(cyclopentadienyl)tris(dimethylamido)hafnium adsorbed on a full inhibitor layer of acetylacetone (enol) (bound by Hacac + OH* → C5H7O2* + H2O; 3.3 per nm²) on amorphous HfO₂ with 6.7×10¹⁴ OH/cm² (1.19 nm² cell) was studied in r²SCAN+rVV10 (remark: not checked against measurements; one patch of a glass that a learned potential made), where its ΔE_ads for the molecularly adsorbed state (negative = stable) equals -0.73 eV. Tetrakis(tert-butoxo)hafnium adsorbed on a full inhibitor layer of (dimethylamino)trimethylsilane (bound by SiMe3(NMe2) + H* → SiC3H9* + C2H7N; 2.8 per nm²), less one molecule per cell, on amorphous SiO₂ with 4.1×10¹⁴ OH/cm² (1.45 nm² cell) was studied in r²SCAN+rVV10 (remark: not checked against measurements; one patch of a glass that a learned potential made; the slab has a lower form), where its ΔE_ads for the molecularly adsorbed state (negative = stable) equals -0.96 eV. MoO2Cl2 adsorbed on a full inhibitor layer of benzenethiol (bound by PhSH + OH* → C6H5S* + H2O; 2.7 per nm²) on amorphous Al₂O₃ with 7.2×10¹⁴ OH/cm² (1.11 nm² cell) was studied in HSE06-D3(BJ)//r²SCAN+rVV10 (remark: not checked against measurements; one patch of a glass that a learned potential made; the slab has a lower form), where its ΔE_ads for the molecularly adsorbed state (negative = stable) equals -1.43 eV. Within r²SCAN+rVV10, bis(cyclopentadienyl)ruthenium adsorbed on a full inhibitor layer of acetic acid (bound by AcOH → C2H3O2* + ½ H2; 6.7 per nm²) on bare Cu(111) surface (1.48 nm² cell) (remark: not checked against measurements) is found to have a ΔE_ads for the molecularly adsorbed state (negative = stable) of -0.45 eV. MoO2Cl2 adsorbed on a full inhibitor layer of ethanol (bound by EtOH + OH* → C2H5O* + H2O; 4.1 per nm²) on amorphous TiO₂ with 4.1×10¹⁴ OH/cm² (1.46 nm² cell) was studied in rev-vdW-DF2//r²SCAN+rVV10 (remark: not checked against measurements; one patch of a glass that a learned potential made), where its ΔE_ads for the molecularly adsorbed state (negative = stable) equals -0.87 eV. Within RPBE//r²SCAN+rVV10, NH3 adsorbed on a full inhibitor layer of aniline (bound by aniline → C6H6N* + ½ H2; 2.0 per nm²) on bare W(110) surface (1.48 nm² cell) (remark: r2SCAN+rVV10 missed its lab check on layers' densities and losses; the reference surface relaxed to a lower form) is found to have a ΔE_ads for the molecularly adsorbed state (negative = stable) of -0.07 eV. Tetrakis(dimethylamido)hafnium adsorbed on a full inhibitor layer of iodoethane (bound by EtI → C2H4* + I* + ½ H2; 2.5 per nm²), less one molecule per cell, on bare Ru(0001) surface (1.57 nm² cell) was studied in rev-vdW-DF2//r²SCAN+rVV10 (remark: not checked against measurements; the inhibitors move aside, over an unknown barrier), where its ΔE_ads for the molecularly adsorbed state (negative = stable) equals -0.69 eV. MoCl5 adsorbed on a full inhibitor layer of aniline (bound by aniline → C6H6N* + ½ H2; 2.0 per nm²), less one molecule per cell, on bare Co(0001) surface (1.47 nm² cell) was studied in r²SCAN+rVV10 (remark: not checked against measurements), where its ΔE_ads for the molecularly adsorbed state (negative = stable) equals -5.11 eV. Tricarbonyl(trimethylenemethane)ruthenium adsorbed on a full inhibitor layer of trimethoxy(propyl)silane (bound by Si(nPr)(OMe)3 → SiC5H13O2* + CH2O* + ½ H2; 2.0 per nm²) on bare Mo(110) surface (1.54 nm² cell) was studied in optB88-vdW//r²SCAN+rVV10 (remark: not checked against measurements), where its ΔE_ads for the molecularly adsorbed state (negative = stable) equals -0.84 eV. Within RPBE//r²SCAN+rVV10, 1,3-dimethylimidazol-2-ylidene adsorbed on bare TiN(100) (1.16 nm² cell) (remark: not checked against measurements) is found to have a ΔE_ads for the molecularly adsorbed state (negative = stable) of -0.22 eV. Within optB88-vdW//r²SCAN+rVV10, pyrrole adsorbed on amorphous Si3N4 with 4.3 NH2 and 4.3 NH per nm² (1.16 nm² cell) (remark: not checked against measurements; one patch of a glass that a learned potential made; the slab has a lower form) is found to have a ΔE_ads for the molecularly adsorbed state (negative = stable) of -0.82 eV. Within optB88-vdW//r²SCAN+rVV10, (2,4-dimethylpentadienyl)(ethylcyclopentadienyl)ruthenium adsorbed on Si(100)-(2×1):H with one H per dimer atom (1.18 nm² cell) (remark: not checked against measurements; crowded by its periodic images) is found to have a ΔE_ads for the molecularly adsorbed state (negative = stable) of -0.86 eV. Within RPBE//r²SCAN+rVV10, bis(dimethylamino)dimethylsilane adsorbed on amorphous RuO₂ film on Ru(0001) bearing 3.8 OH/nm² (model of the native oxide on Ru) (1.57 nm² cell) (remark: not checked against measurements; includes a change of the surface's moments; includes a rearrangement of the surface; its electronic state is in doubt; one patch of a glass that a learned potential made) is found to have a ΔE_ads for the molecularly adsorbed state (negative = stable) of 0.44 eV.